We ran r²SCAN on SrCu(HF2)F4 [P-1] and found that its cell volume per atom is 12.3 Å^3/atom. We ran r2SCAN+rVV10 on C<sub>16</sub>H<sub>12</sub>N<sub>2</sub> [P2<sub>1</sub>/c, no. 14] and found that its cell volume per atom is 9.6 Å^3/atom. We ran r²SCAN on Pt<sub>3</sub>Cu<sub>4</sub> [R3, no. 146] and found that its cell volume per atom is 13.3 Å^3/atom. We ran r²SCAN on Zr3NiSi2 [Pnma] and found that its cell volume per atom is 17.8 Å^3/atom. When TaFePt<sub>2</sub> [P4/mmm, no. 123] is calculated with r²SCAN, the cell volume per atom is 14.8 Å^3/atom. We ran r2SCAN+U on NaAg<sub>2</sub>PuCl<sub>6</sub> [R-3, no. 148] and found that its cell volume per atom is 26.6 Å^3/atom. When C<sub>20</sub>H<sub>15</sub>N<sub>2</sub>OP [P-1, no. 2] is calculated with r2SCAN+rVV10, the cell volume per atom is 10.2 Å^3/atom. We ran r²SCAN on NbCrNi [Amm2] and found that its cell volume per atom is 13.6 Å^3/atom.